Q: What does r²SCAN give for Ti4PN2 (Cmcm)?
A: The compression modulus is 214 GPa.